Calculated properties

Cu (copper) (Fm-3m), pair of substitutional titanium (replacing copper) and interstitial oxygen atoms, 108-site supercell, 4.12 Å apart, sharing 1 host neighbour, O beside 6 Cu by RPBE on rescaled r2SCAN geometries (remark: not checked against measurements) → binding energy Eb (positive values indicate an attractive interaction) 0.054 eV